DFT (PBEsol) run on clean Si0.75Ge0.25(001)-2×1, band of the Si-H stretch of SiH bonded to Ge and two Si (one mode per cell) at the reacting site after the step GeH4(g) → GeH3* + H* (at the two atoms of one dimer (bare Si and bare Si)), 2.4 nm² cell (remark: the product may have lower forms) finished: average length of the bonds undergoing the stretching vibration = 1.508 Å